Computed values

| Compound | System | Functional | Remark | Result |
|---|---|---|---|---|
| MgSiO3 with an amorphous structure | reaction Si-O + HF → Si-F + H-O of one molecule with one Si-O bond, reaction at Si in 4-fold O coordination, cleaving a representative 1.61 Å bond to O that is linked to 2 Si and 1 Mg at 126° and 130° to the cleaved bond | PBE0-D3(BJ) on r2SCAN+rVV10 geometries | a learned potential made the glass; the attacked bond doesn't fully break; a higher saddle may lie on the way | computed Eg (Γ point, TS) 6.51 eV |
| gaseous SnBr2I⁻ | singlet, anion of: dibromoiodotin | ωB97X-D3(BJ) | - | harmonic wave number ν̃ of vibration 1 of 6 in order of increasing energy 56 cm-1; harmonic wave number ν̃ of vibration 2 of 6 in order of increasing energy 60 cm-1; harmonic wave number ν̃ of vibration 3 of 6 in order of increasing energy 79 cm-1; harmonic wave number ν̃ of vibration 4 of 6 in order of increasing energy 176 cm-1; harmonic wave number ν̃ of vibration 5 of 6 in order of increasing energy 206 cm-1; harmonic wave number ν̃ of vibration 6 of 6 in order of increasing energy 219 cm-1 |
| the gas-phase ion-pair formation e⁻ + AsH2(SMe) → AsH(SMe)⁺ + H⁻ + e⁻ | - | r2SCAN-D4//ωB97X-D3(BJ) | not checked against measurements | thermochemical threshold Eth(0 K) 9.70 eV |
| clean W(110) surface | reaction Ta(NMe2)5 → Ta(NMe2)4* + NMe2* (Ta(NMe2)5 = pentakis(dimethylamido)tantalum), in-plane cell area 1.13 nm² | r2SCAN+rVV10 | - | dTS(Ta–N) of the bond cleaved in the reaction 2.60 Å; lower bound on the magnitude of the imaginary vibrational frequency at the transition state 49 cm-1; ZPE correction to the transition-state energy, relative to the separated reactants -0.01 eV |
| SiH4* + Cl* → SiH3* + HCl* on Si-terminated tetragonal MoSi2(112) | - | r2SCAN+rVV10//rev-vdW-DF2 | the same calculation in rev-vdW-DF2 missed its lab check | transition-state energy relative to the separately adsorbed reactants 1.52 eV |
| one Pd atom on substrate-free monolayer 1H-WSe2 with a W-centred vacancy complex that includes all six Se neighbours, three from each face | - | HSE06+rVV10 on r2SCAN+rVV10 geometries | the same calculation in r2SCAN+rVV10 missed its lab check; the empty opening is metastable | binding energy at the most stable site, relative to the free atom (positive = bound) 4.52 eV; transition-state energy for penetration relative to the free atom -4.47 eV; most favorable site energy, adatom on the perfect sheet as reference -2.63 eV; saddle-point energy for permeation through the sheet, relative to an adatom on the pristine sheet -2.59 eV |
| bare (-111) surface of monoclinic ZrO2 | B atom (in B2H6; bonded to 4 H, and to Zr of the surface) of reacted B2H6 (rearranged), adsorbed at an areal density of 0.75/nm² | HSE06 ΔSCF on r2SCAN+rVV10 geometries | not checked against measurements; other products may be lower | ΔBE(B 1s) vs. B bonded to 4 H and B in B2H6(g) -3.35 eV |
| unsupported (100) slab of rutile TiO2 (space group P42/mnm) containing 6 cation layers | 2×2 surface supercell (54 Å²), each surface carrying 3 substitutional NH on O sites | one-shot HSE06 on r2SCAN+rVV10 orbitals and geometries | not checked against measurements; sensitive to the arrangement of H | ionization energy shift with respect to the bare film (referenced to the bulk band edge, average of both faces) -1.46 eV |